DFT results

1. SrMnP2 in Amm2: r²SCAN calculated band gap 0.16 eV